Calculated properties

InGaSb (P63/mmc)
functional: rVV10
enthalpy of formation: 0.04 eV/atom